Simulation summary

According to r²SCAN, the lanthanum aluminum silicide La2AlSi2 [P4/mbm] has an ε_1 at 633 nm of 6.6 and a dielectric loss factor ε″ at 633 nm wavelength of 27. At the r²SCAN level, intermetallic Hf4Ni2Ga5 [P2/m] shows an ε_1 at 633 nm of 4.3 and a dielectric loss factor ε″ at 633 nm wavelength of 22. According to r²SCAN, intermetallic BaCaZn3 [Cmcm] has an ε_1 at 633 nm of -13 and a dielectric loss factor ε″ at 633 nm wavelength of 8.2. At the r²SCAN level, Au5Sb [C2/m] shows an ε_1 at 633 nm of -14 and a dielectric loss factor ε″ at 633 nm wavelength of 21. At the r²SCAN level, intermetallic VRh2Pt [Amm2] shows an ε_1 at 633 nm of 0.02 and a dielectric loss factor ε″ at 633 nm wavelength of 67. At the r²SCAN level, intermetallic La3Zn2Ga [P4/mmm] shows an ε_1 at 633 nm of -4.2 and a dielectric loss factor ε″ at 633 nm wavelength of 22. At the r²SCAN level, intermetallic Sc2PdZn [P4/mmm] shows an ε_1 at 633 nm of -4.9 and a dielectric loss factor ε″ at 633 nm wavelength of 9.0. According to r²SCAN, Hf3Rh2Ir [P-3m1] has an ε_1 at 633 nm of -5.0 and a dielectric loss factor ε″ at 633 nm wavelength of 7.6. According to r²SCAN, the barium silver arsenide BaAg4As3 [P4/mmm] has an ε_1 at 633 nm of 5.5 and a dielectric loss factor ε″ at 633 nm wavelength of 8.0. According to r²SCAN, the lanthanum yttrium iridium silicide LaYIr4Si4 [P4/mmm] has an ε_1 at 633 nm of 5.2 and a dielectric loss factor ε″ at 633 nm wavelength of 14. According to r²SCAN, intermetallic YMg2Pt3 [P4/mmm] has an ε_1 at 633 nm of -11 and a dielectric loss factor ε″ at 633 nm wavelength of 14. At the r²SCAN level, intermetallic LaYIr2Al [Imm2] shows an ε_1 at 633 nm of 1.3 and a dielectric loss factor ε″ at 633 nm wavelength of 14.